Computed values

crystal, symmetry, system, theory, remark, result
pristine Au(111), -, "surface Au atom (bonded to 9 Au, and to Mo of the adsorbate; level with the adsorbate-free surface's top heavy atom; one of 2 alike) beside the adsorbed product of the step MoO2Cl2 → MoO2Cl* + Cl*, adsorption density 0.86 nm⁻²", r²SCAN on r²SCAN+rVV10 geometries, the real surface's full reconstruction is left out; the product may have lower forms, ground-state q_Bader(Au) -0.05 e; q_Bader(Au) with the core hole (hole charge included) 0.28 e
dimolybdenum carbide (Mo2C), Pbcn, Au interstitial defect (Au_i), r²SCAN, -, "Bader charge on Au -1.12 e; Au site moment, m(Au) 0 μB; V_rel 22.9 Å3; minimum Au-Mo distance 2.39 Å"
Au_i in amorphous Ru80P20, -, "geometry-optimized from the largest cavities, site average", r²SCAN, a learned potential made the glass, "QB(Au), relaxed site -0.35 e; QTAIM atomic volume of Au at the equilibrium position 17.1 Å3; local magnetic moment of Au in the relaxed position 0 μB; dNN of Au at its relaxed site 2.50 Å"